CaGa₂P₂ (space group P6₃/mmc, #194) was studied in vdW-DF-C09, where its formation energy equals -0.7 eV/atom.

Within GFN1-xTB (tight binding), Si5GeN8 (space group Cc) (-1.6% uniaxial strain along [100]) is found to have a hole mass (harmonic mean over directions) of 2.412 m_e, an energy relative to the unstrained cell of 2.039 meV/atom and a uniaxial stress, positive in tension of -3.470 GPa.